Calculated properties

Compound; System; Theory; Remark; Nuclear quadrupole coupling constant C_Q of ¹⁷O [MHz]; Asymmetry parameter of the nuclear quadrupole interaction
InGaZnO4 (amorphous, low density, 4.75 g/cm³); O atom (bonded to 2 In and 1 Zn at 1.89 to 2.10 Å), defect-free, quenched sample 5; r2SCAN; "such values missed their lab check; a learned potential made the glass"; 5.11; 0.35